First-principles data

| Compound | Space group | Theory | Work function [eV] |
|---|---|---|---|
| CdAg3O4(211) | Pm-3n, No. 223 | r²SCAN | 5.26 |
| WHfSi(001) | Pnma, No. 62 | r²SCAN | 4.35 |